crystal  symmetry  case  theory  defect formation energy [eV]
In3GaAl4N8  P-4  neutral Ga-on-In antisite (site 2 of 2), 32-atom cell, from the pure elements  PET-MAD-S 1.6 (machine-learned potential)  -1.01